At the GGA-PBE level, a 2D form of MgO (magnesium oxide) shows a ⟨dNN⟩ of 2.002 Å, a distance between the outermost atomic planes of 0.000 Å, a unit cell dimension a of 2.831 Å and a mean bond length between the Mg site and its 4 nearest neighbours of 2.002 Å.
According to GGA-PBE, orthorhombic BC2N [Pmm2] (+4.5% strain along [010], no Poisson relaxation) has a ⟨dNN⟩ of 1.551 Å, a shortest C–X distance (X in the first shell) of 1.527 Å and a longest C bond length in the first coordination shell of 1.633 Å.